DFT results

* ordered Ta₀.₅Nb₀.₅C(112̄0) [P6̄m2], film thickness 7.4 Å: GGA-PBE calculated band-gap energy 0.0 eV
* CuSnO₂ [P4mm], atomically thin sheet, 3-layer slab: PBE+U calculated band-gap energy 0.0 eV